| formula | symmetry | system | functional | result | observed |
|---|---|---|---|---|---|
| sodium tantalate | Pnma, no. 62 | pressure: 3 GPa | HSE06 | calculated bandgap energy 3.95 eV | NaTaO3 (perovskite, Pnma) at ambient pressure: band gap 4.0 eV (powder, solid-state synthesis at 850 °C) |
| Hf3SnS5Te3 | P3m1 | - | optB88-vdW | volume per atom 26.2 A^3/atom | - |